We ran r²SCAN on Th3CN2 [Immm] and found that its theoretical density is 11.31 g/cm3, its cohesive energy is 7.15 eV per atom and its DOS at E$_{F}$ is 0.376 per eV per atom.